First-principles data

Formula	Functional	Remark	Result
tetragonal Nb5Se4(110)/orthorhombic aluminum titanate (011) interface	r2SCAN+rVV10	this method failed a lab check: work of separation	interface separation energy 0.751 J/m^2
orthorhombic platinum tetrafluoride (010)/monoclinic gallium oxide (100) interface	r2SCAN+rVV10	-	interface separation energy 0.271 J/m^2; shortest distance across the interface 2.02 Å; interface dipole 2.14 eV
tetragonal VNi3(001)/cubic sodium fluoride (100) interface	r2SCAN+rVV10	this method failed a lab check: work of separation	interface separation energy 0.476 J/m^2
orthorhombic copper monotelluride (001)/hexagonal boron nitride (0001) interface	r2SCAN+rVV10	-	shortest distance across the interface 3.59 Å; interface dipole 0.200 eV
single-layer molybdenum ditelluride/molybdenum(111) interface	r2SCAN+rVV10	-	energy per unit area to separate the interface into unrelaxed slabs 1.63 J/m^2; interfacial separation d_int 2.13 Å; contact work function 4.05 eV; shift of the vacuum level caused by the 2D overlayer 0.187 eV
tetragonal Ga2AsP(001) [zincblende (100)]/tetragonal tin(IV) fluoride (001) interface, fit 2	r2SCAN+rVV10	-	interface separation energy 0.513 J/m^2; shortest distance across the interface 2.17 Å; interface dipole -1.81 eV
film of gallium on a-ZrO2	r2SCAN	a learned potential made the glass	work function of the separated electrode 4.18 eV; work per unit area to separate the interface without relaxation 0.840 J/m^2
cubic tantalum(110)/orthorhombic LaOS(110) interface	r2SCAN+rVV10	this method failed a lab check: work of separation	interface separation energy 2.51 J/m^2
cubic TiRu(110)/hexagonal aluminum nitride (11-20) interface	r2SCAN+rVV10	this method failed a lab check: work of separation	interface separation energy 2.83 J/m^2
I23 Bi12SiO20(100) on P21/c TaON(100)	r2SCAN+rVV10	-	interface separation energy 1.04 J/m^2; shortest distance across the interface 1.91 Å; interface dipole -2.41 eV
cubic potassium oxide (110)/tetragonal hafnium silicate (101) interface	r2SCAN+rVV10	-	interface separation energy 2.60 J/m^2; shortest distance across the interface 1.92 Å; interface dipole -2.17 eV
tetragonal yttrium disilicide (001)/tetragonal lanthanum copper oxysulfide (001) contact	r2SCAN+rVV10 with HSE06 band edges	this method failed a lab check: a barrier's change between two metals on one substrate	E_c − E_F at the interface 2.17 eV; E_F − E_v at the interface 0.682 eV